* orthorhombic Eu$_3$Pd$_4$Si$_4$ (Immm, no. 71): DFT (r2SCAN) shear modulus 40 GPa, Young's modulus 106 GPa
* SiB4N5 (C2): DFT (PBE) density 2.13 g/cm³, energy above competing phases 63 meV/atom, cohesive energy 6.72 eV/atom
* rhombohedral KRhTe$_2$ (R$\bar{3}$m, no. 166): DFT (r2SCAN) density 5.85 g/cm³, cohesive energy 3.44 eV/atom
* vacancy-ordered double perovskite Rb2TeBr6 (Fm-3m): rev-vdW-DF2 net moment 0.00 μB/atom
* monoclinic HoTiO$_3$Cl (C2/m, no. 12): r2SCAN+rVV10 (remark: 4f moments left out) net moment 0.00 μB/atom
* tetragonal TaCo$_2$Ir (I4/mmm, no. 139): DFT (r2SCAN) energy of formation -0.23 eV/atom
* monoclinic AgOCN (silver cyanate) (P2$_1$/m, no. 11): DFT (r2SCAN) energy of formation -0.28 eV/atom; vs experimental value: formation enthalpy = -21.1 kcal/mol (cyanate, 298 K)
* monoclinic MoTeSe (P2$_1$/m, no. 11): r2SCAN+D4 calculated band gap 0.00 eV
* triclinic FeTiO$_3$ (iron(II) titanate) (P1, no. 1): r2SCAN+U (remark: the magnetic order is undecided) net moment 0.30 μB/atom
* rhombohedral AgOsO$_3$ (R$\bar{3}$c, no. 167): r2SCAN linear response magnon bandwidth by linear response 193 meV, Curie-Weiss temperature by linear response -531 K, magnon speed by linear response 69.7 km/s
* Ba2LaCu3O6 (P4/mmm): DFT (r2SCAN) density 6.36 g/cm³, energy above competing phases -22 meV/atom, cohesive energy 5.16 eV/atom, states at Fermi level 0.15 per eV per atom
* monoclinic GeH$_2$Br$_2$ (dibromogermane) (C2/c, no. 15): r2SCAN+D4 energy of formation -0.32 eV/atom